Simulation summary

compound  case  functional  remark  result
methyl-functionalized amorphous SiO$_{2}$ (model of SiOCH) with 2.8 Si-CH$_{3}$/nm² and 1.4 OH/nm²  reaction O-H* + MoOCl4 → O-MoOCl3* + HCl, 1.45 nm² supercell  HSE06-D3(BJ)//r2SCAN+rVV10  r2SCAN+rVV10 missed its lab check on barriers; one patch of a glass that a learned potential made; the slab may have a lower form  barrier height measured from the adsorbed state 0.73 eV; transition-state energy relative to the separated reactants -0.16 eV
Si(001)-2×1, otherwise covered with H, at −3.0% in-plane strain  reaction Cl* + H* → HCl(g) (recombinative desorption) at neighbouring atoms of two dimers in one row (Si-Cl and Si-H), 2.22 nm² surface cell  RPBE//r2SCAN+rVV10  r2SCAN+rVV10 missed its lab check on barriers; a state with two lone dangling bonds may have a lower, spin-polarized form; the saddle may be that of another motion  forward activation energy 2.80 eV; E$_{a}$,rev (from adsorbed products) 0.00 eV; overall kinetic barrier for reaction and desorption (largest cumulative climb between any state and a later one) 2.80 eV